When GaNiTa<sub>4</sub> [P4/mcc, no. 124] is calculated with DFT (r2SCAN), the rms Fermi velocity is 2.85 10⁵ m/s. When HfSe<sub>2</sub>Cl<sub>2</sub> [C2/m, no. 12] is calculated with r2SCAN+rVV10, the formation energy is -1.54 eV atom⁻¹. We ran hybrid DFT (HSE06) on Al<sub>2</sub>BiS<sub>4</sub> [P4/nnc, no. 126] and found that its theoretical VBM–CBM gap is 3.38 eV. When BaGe<sub>2</sub>H [P4/nmm, no. 129] is calculated with r2SCAN+rVV10, the density is 5.46 g cm⁻³, the atomization energy per atom is 3.63 eV atom⁻¹ and the D(E<sub>F</sub>) is 0.18 per eV per atom. We ran DFT (r2SCAN) on gallium(III) sulfide [Cmc2<sub>1</sub>, no. 36] and found that its optical dielectric constant is 5.85. As measured, Ga2S3 (γ, F-43m) has an electronic permittivity of 5.8 (298 K, infrared reflectivity). When Ti<sub>4</sub>La<sub>4</sub>SrO<sub>15</sub> [P3c1, no. 158] is calculated with DD-RSH-CAM with spin-orbit coupling, the theoretical difference between the lowest direct and fundamental band gaps (E<sub>dir</sub> − E<sub>g</sub>) in DD-RSH-CAM is 0.07 eV. We ran isotropic Eliashberg theory in PBEsol on BaSr2Au [R-3m] and found that its isotropic Migdal–Eliashberg critical temperature is 0.0 K. When IrOs<sub>5</sub>Zr<sub>2</sub>La [I4mm, no. 107] is calculated with time-dependent LDA, the position of the main maximum of −Im(1/ε) in TD-DFT is 29.3 eV. We ran r2SCAN, for one domain at 0 K on ScAc<sub>2</sub>YO<sub>6</sub> [R3, no. 146] and found that its unsigned longitudinal piezoelectric modulus d in the c direction is 42.3 pC/N. When ordered Ta<sub>0.5</sub>Nb<sub>0.5</sub>Re [Fm-3m, no. 225] is calculated with phonons alone in r2SCAN, at 300 K, the electron λ<sub>mfp</sub> (300 K, r2SCAN) is 44.3 nm. We ran r2SCAN, for the best-conducting or the mean polarisation on CaMgHg2 [Fm-3m] and found that its lowest plasmon energy for the most conductive or the average polarisation is 9.53 eV. We ran DFT (r2SCAN) on PtCaSi<sub>3</sub> [I4mm, no. 107] and found that its density is 6.03 g cm⁻³, its atomization energy per atom is 5.04 eV atom⁻¹ and its D(E<sub>F</sub>) is 0.27 per eV per atom. We ran DFT (r2SCAN) on Tl<sub>8</sub>B<sub>2</sub>Se<sub>6</sub>BrCl [R3m, no. 160] and found that its total magnetic moment per atom is 0.00 μB/atom. We ran r2SCAN+rVV10 on Au<sub>3</sub>SrK<sub>2</sub>Sb<sub>3</sub> [P6<sub>3</sub>/mcm, no. 193] and found that its volume is 29.6 Å^3/atom. We ran r2SCAN+rVV10 on B1 potassium chloride and found that its formation energy is -2.29 eV atom⁻¹. When it is measured, the formation enthalpy is -436.7 kJ/mol (cubic). When TiCaOF<sub>4</sub> [P2<sub>1</sub>/c, no. 14] is calculated with DFT (r2SCAN), the formation energy is -3.85 eV atom⁻¹. We ran r2SCAN+rVV10 on Nb<sub>2</sub>CCl<sub>2</sub> MXene [P-3m1, no. 164] and found that its volume is 16.7 Å^3/atom. We ran DFT (r2SCAN) on Sn<sub>2</sub>HfO<sub>4</sub> [P2<sub>1</sub>/c, no. 14] and found that its m<sub>e</sub>* is 0.62 m0. When BiGaO3 [R3c] is calculated with DFT (r2SCAN), the volume is 12.1 Å^3/atom. When Mg<sub>4</sub>Na<sub>3</sub>RbF<sub>12</sub> [R3, no. 146] is calculated with DFT (r2SCAN), the optical dielectric constant is 1.96, the wavenumber of the softest optical phonon is 61 cm^-1, the highest phonon frequency at Γ with the non-analytical term correction is 580 cm^-1 and the in-phase vibration frequency of Na and its periodic replicas is 160 cm^-1. When Sn<sub>3</sub>Sr<sub>2</sub>Ba<sub>2</sub>Si [Imm2, no. 44] is calculated with DFT-PBEsol, the volume is 34.1 Å^3/atom. When Nb<sub>3</sub>Te<sub>4</sub> [P6<sub>3</sub>/m, no. 176] is calculated with a learned potential, quasi-harmonic to first order, on a structure that the potential relaxed and DFT didn't, the MLIP-predicted c-axis CTE at room temperature is 11.6 10⁻⁶/K. We ran r2SCAN+rVV10 on Ga<sub>3</sub>Pd<sub>2</sub>La [P6/mmm, no. 191] and found that its density is 8.57 g cm⁻³, its energy relative to the most stable decomposition products is 18 meV per atom, its atomization energy per atom is 4.50 eV atom⁻¹ and its D(E<sub>F</sub>) is 0.38 per eV per atom. When CuTe [P-3m1] is calculated with DFT-PBEsol, the logarithmically averaged phonon energy ħω_log is 8.1 meV, the London magnetic penetration depth of the defect-free crystal is 49 nm, the clean-limit coherence length is 1675 nm and the twice the first moment of the Eliashberg function α²F(ω) is 59 meV².